Calculated properties

Task: estimate the r2SCAN+D3(BJ) result for a neutral sulfur monovacancy (V(S)) in S1 Se1 W1 (space group Pnma, No. 62) (24-atom supercell, elemental reference states).
Answer: energy of formation 3.74 eV

Q: What does rev-vdW-DF2 give for L12 Pt3In (space group Pm-3m, No. 221)?
A: The N(E) within ~0.4 eV of EF is 0.703 states/eV per atom.

Task: estimate the OFR2 result for a (001) film of IrRh2 (about 11 Å thick).
Answer: electron work function 5.33 eV

Q: What does DFT (LDA) give for a neutral plutonium monovacancy (V(Pu)) in N1 Pu1 Te1 (space group P4/nmm, No. 129) (24-atom supercell, elemental reference states) (remark: doubtful: it includes the strain energy of another functional's geometry)?
A: The energy of formation is 7.26 eV.

Task: estimate the DFT-PBEsol result for a chlorine atom occupying a selenium lattice site (Cl(Se)) in ordered ZnSe0.5Te0.5 (space group P-4m2, No. 115) (1 in every 8 substituted).
Answer: substitutional energy 1.12 eV

Task: estimate the r2SCAN+SOC result for Hf1 Nb2 Sn1 (space group P2_1/m, No. 11).
Answer: N(E) within ~0.2 eV of EF 0.792 states/eV per atom

Q: What does SevenNet-0 (machine-learned potential) give for the (0 1 0) surface plane of Pr1 Ru1 Si2 (space group P2_1/m, No. 11) (t_film = 4.1 Å)?
A: The specific surface energy is 1.17 J/m².

Q: What does DFT-HSE06 give for a neutral Ga vacancy (next to 4 P) in Ga2NP (space group P-4m2) (32-atom cell, from the pure elements) (remark: doubtful: it includes the strain energy of another functional's geometry)?
A: The energy of formation is 3.99 eV.